Computed values

*SiCl$_3$CH$_2$CHCH$_2$ → *CH$_2$CHCH$_2$ + *SiCl$_3$ on the Si-terminated (111) facet of CoSi$_2$ by rev-vdW-DF2 (remark: this method missed its lab check) => transition-state energy relative to the adsorbed reactant 1.43 eV, transition-state energy relative to the gas-phase reactant 0.77 eV
the reaction SiH2OC(CH3)(CHC(CH3)(O))* → SiHOC(CH3)(CHC(CH3)(O))* + H* on Co(0001) by RPBE//rev-vdW-DF2 (remark: the barrier may be far too high, as the path may not begin at the reactant's lowest pose) => transition-state energy relative to the adsorbed reactant 0.21 eV
surface reaction CH$_2$CHCHCH$_2$O_ads → CH$_2$CHCHCH$_2$_ads + O_ads on single-crystal Rh(211) by optB88-vdW//rev-vdW-DF2 (remark: the same calculation in rev-vdW-DF2 missed its lab check) => transition-state energy relative to the adsorbed reactant 0.76 eV
the reaction CH3CH2CH2* → CH3CHCH2* + H* on Mo(111) by rev-vdW-DF2 (remark: this method missed its lab check) => transition-state energy relative to the adsorbed reactant 0.39 eV
the reaction Al(CH3CH(CH2)CH3)(iPr-amd)* → Al(iPr-amd)* + CH3CH(CH2)CH3* on Al-terminated θ-CuAl2(001), iPr-amd: N,N'-diisopropylacetamidinate by RPBE//rev-vdW-DF2 (remark: the saddle has no imaginary mode on a rigid slab) => transition-state energy relative to the adsorbed reactant 0.91 eV
the reaction cyclo[C(CHCH)CHCHCHCHCH]* → cyclo[C(CHC)CHCHCHCHCH]* + H* on Ru(10-11) by rev-vdW-DF2 (remark: this method missed its lab check) => transition-state energy relative to the adsorbed reactant 0.38 eV
hydrogen transfer from adsorbed CH$_2$CCH to the Si-terminated (10$\bar{1}$1) surface of hexagonal MoSi$_2$ to form adsorbed CHCCH by r2SCAN+rVV10//rev-vdW-DF2 (remark: the same calculation in rev-vdW-DF2 missed its lab check) => transition-state energy relative to the adsorbed reactant 0.65 eV
HCN* → CH* + N* on Al/Rh-terminated RhAl(110) by r2SCAN+rVV10//rev-vdW-DF2 (remark: the same calculation in rev-vdW-DF2 missed its lab check) => transition-state energy relative to the adsorbed reactant 1.95 eV, transition-state energy relative to the gas-phase reactant 0.39 eV
reaction Al(Cp)* → Al* + (Cp)* on Al-terminated Al3Ti(110) by r2SCAN+rVV10//rev-vdW-DF2 (remark: the same calculation in rev-vdW-DF2 missed its lab check) => transition-state energy relative to the adsorbed reactant 0.98 eV, transition-state energy relative to the gas-phase reactant -1.34 eV
formation of Al(CH$_3$CH(CH$_2$)CH$_3$)Cl* and Cl* from Al(CH$_3$CH(CH$_2$)CH$_3$)Cl$_2$* on the RuAl(100) surface terminated by aluminum by r2SCAN+rVV10//rev-vdW-DF2 (remark: the same calculation in rev-vdW-DF2 missed its lab check; the top lies below the separated reactants or products) => transition-state energy relative to the adsorbed reactant 0.62 eV, transition-state energy relative to the gas-phase reactant -1.83 eV
HN(CH$_3$)$_2$* -> CH$_3$NHCH$_2$* + H* on δ-Ni$_2$Si(100) with Ni termination, in the b < a < c setting by RPBE//rev-vdW-DF2 => transition-state energy relative to the adsorbed reactant 1.15 eV, transition-state energy relative to the gas-phase reactant 0.39 eV
SiCl$_3$N(CH$_3$)$_2$* → SiCl$_2$N(CH$_3$)$_2$* + Cl* on Co/Si-terminated CoSi(100) by optB88-vdW//rev-vdW-DF2 (remark: the same calculation in rev-vdW-DF2 missed its lab check; an adsorbed state has a lower form, perhaps behind a barrier; DFT didn't follow the whole path) => transition-state energy relative to the adsorbed reactant 0.29 eV
H$_2$* → 2 H* on Ir(111) by rev-vdW-DF2 (remark: this method missed its lab check; a stray imaginary mode, so a lower structure may lie near; the saddle is mainly another motion than the bond's breaking) => transition-state energy relative to the adsorbed reactant 0.06 eV, transition-state energy relative to the gas-phase reactant 0.01 eV
the reaction AlH2(N(CH3)3)* → AlH(N(CH3)3)* + H* on Al/Ni-terminated NiAl(110) by RPBE//rev-vdW-DF2 => transition-state energy relative to the adsorbed reactant 0.16 eV
the reaction CH3N* → CH3* + N* on Si-terminated TaSi2(10-12) by optB88-vdW//rev-vdW-DF2 (remark: the same calculation in rev-vdW-DF2 missed its lab check; the surface itself rearranges) => transition-state energy relative to the adsorbed reactant 1.79 eV
*Al(C$_2$H$_5$)$_2$(CH$_3$O) → *Al(C$_2$H$_5$)$_2$ + *CH$_3$O on the Al-terminated (110) facet of Al$_3$Ta by rev-vdW-DF2 (remark: this method missed its lab check; the top lies below the separated reactants or products) => transition-state energy relative to the adsorbed reactant 0.43 eV, transition-state energy relative to the gas-phase reactant -1.71 eV